Simulation summary

compound, symmetry, case, theory, remark, defect formation energy [eV]
SnLa4Sb2, "I-42d, tetragonal", "neutral Sn on the Sb site, 28-atom cell, chemical potentials of the pure elements", optB88-vdW, doubtful: it includes the strain energy of another functional's geometry, 0.90
PdPtBa4Br2, "P2/m, monoclinic", "neutral Pt-site vacancy, 32-atom cell, chemical potentials of the pure elements", PET-MAD-S 1.6 (machine-learned potential), -, 2.03
Se2S, "P21, monoclinic", "neutral S on the Se site (site 1 of 2), 48-atom supercell, S-rich conditions", DFT (LDA), doubtful: it includes the strain energy of another functional's geometry, -0.24
Ca2Cu3ZnGe4, P-4m2, "neutral Cu vacancy (5-fold site), 30-atom cell, from the pure elements", hybrid DFT (HSE06), doubtful: it includes the strain energy of another functional's geometry, 0.81
Zn5CuIr2, "I4/mmm, tetragonal", "neutral Cu on the Zn site (next to 4 Ir and 8 Zn), 32-atom cell, chemical potentials of the pure elements", DFT-PBEsol, -, -0.04
RaHN, "I4mm, tetragonal", "neutral N-site vacancy, 24-atom cell, chemical potentials of the pure elements", hybrid DFT (HSE06), doubtful: it includes the strain energy of another functional's geometry, 1.66
Tl2SnTe5, Fmmm, "neutral Tl-on-Te antisite (site 2 of 4), 32-atom cell, from the pure elements", PET-OMAD-S (machine-learned potential), -, 0.00
Ge2C, "I41/amd, tetragonal", "neutral O interstitial defect, 30-atom supercell, C-rich conditions", SevenNet-0 (machine-learned potential), doubtful: it relaxed to a cell whose proportions differ from the given one's by over 8%, -1.94
In2GeSTe2, "P3m1, trigonal", "neutral In-site vacancy (next to 3 S and 3 Te), 24-atom cell, chemical potentials of the pure elements", r2SCAN+SOC, -, 0.20
AlPdIrZr, "F-43m, cubic", "neutral Al-site vacancy, 32-atom cell, chemical potentials of the pure elements", DFT-PBEsol, -, 2.71
HfZnMgO4, "Imma, orthorhombic", "neutral Zn on the Mg site, 28-atom cell, chemical potentials of the pure elements", MACE-MPA-0 (machine-learned potential), -, 2.82
aluminum niobate, "C2/c, monoclinic", "neutral H interstitial defect, 24-atom cell, chemical potentials of the pure elements", PET-OMat-S (machine-learned potential), -, 0.50
Pt4HfSe10, "P-3m1, trigonal", "neutral Se-site vacancy (site 2 of 5), 45-atom cell, chemical potentials of the pure elements", rVV10, -, 1.67
RhRu3La2Ge4, "P-4m2, tetragonal", "neutral Ge-site vacancy (next to 1 Ge, 2 Rh and 2 Ru), 30-atom cell, chemical potentials of the pure elements", DFT-PBEsol, -, 3.85
Ga2In5As3Sb4, "Cm, monoclinic", "neutral Sb on the In site (site 5 of 5), 42-atom cell, chemical potentials of the pure elements", DFT (LDA), doubtful: it includes the strain energy of another functional's geometry, 1.24
CuAg6, "I4/mmm, tetragonal", "neutral Cu on the Ag site (site 3 of 3), 35-atom supercell, Cu-rich conditions", DFT-PBEsol, -, 0.25
SnZr2S6, "P-3m1, trigonal", "neutral native Sn interstitial, 36-atom cell, chemical potentials of the pure elements", r2SCAN+D3(BJ), -, 1.14
SnCdK2, "Cmcm, orthorhombic", "neutral Sn-site vacancy, 32-atom cell, chemical potentials of the pure elements", r2SCAN+D3(BJ), doubtful, 1.82
In5AlNP5, Cm, "neutral P vacancy (site 3 of 5), 24-atom cell, from the pure elements", r2SCAN+D4, -, 2.76
AlLa5Mg4, "P4/mmm, tetragonal", "neutral Al on the Mg site (14-fold site), 40-atom cell, chemical potentials of the pure elements", hybrid DFT (HSE06), doubtful: it includes the strain energy of another functional's geometry, -0.58
SrRh2O6, P-31m, "neutral Sr interstitial, 27-atom cell, from the pure elements", AM05, doubtful: it includes the strain energy of another functional's geometry, -3.89
TaNb4CN4, I4mm, "neutral N vacancy (site 4 of 4), 50-atom cell, from the pure elements", DFT (r2SCAN), -, 0.92
AgRbBr3, "I4/m, tetragonal", "neutral Ag-site vacancy (site 2 of 2), 30-atom cell, chemical potentials of the pure elements", DFT (r2SCAN), -, 1.72
Ta2W2Se7Te, Pm, "neutral W vacancy (next to 4 Se and 2 Te), 24-atom cell, from the pure elements", optB88-vdW, doubtful: it includes the strain energy of another functional's geometry, 2.10
V3Ti, "Fm-3m, cubic", "neutral vanadium-site vacancy (next to 4 Ti and 4 V), 32-atom supercell, V-rich conditions", PET-OMAD-S (machine-learned potential), -, 0.90
NbHf6C4N3, "Cm, monoclinic", "neutral C-site vacancy (site 3 of 4), 42-atom cell, chemical potentials of the pure elements", hybrid DFT (HSE06), doubtful: it includes the strain energy of another functional's geometry, 1.40
PtCaP, "Pmc21, orthorhombic", "neutral P-site vacancy (site 2 of 2), 24-atom cell, chemical potentials of the pure elements", DFT-PBEsol, doubtful, 3.07
SnW2TaS8, -, "neutral S-site vacancy (next to 2 Sn and 1 W) in a sheet, 36-atom cell, chemical potentials of the pure elements", MACE-MPA-0 (machine-learned potential), -, 0.69
AuCu3-type uranium trialuminide, -, "neutral Al-site vacancy, 32-atom supercell, U-rich conditions", SevenNet-l3i5 (machine-learned potential), -, 1.95
Bi2AuY, "P4/mmm, tetragonal", "neutral Bi-site vacancy, 32-atom cell, chemical potentials of the pure elements", vdW-DF2, doubtful: it includes the strain energy of another functional's geometry, -0.99
NiRuMoW, "Pmmm, orthorhombic", "neutral Ni on the W site, 32-atom cell, chemical potentials of the pure elements", N12, doubtful: it includes the strain energy of another functional's geometry, 0.42
ZnTi4, "I4/mmm, tetragonal", "neutral Ti on the Zn site, 25-atom supercell, Ti-rich conditions", DFT (r2SCAN), -, 0.78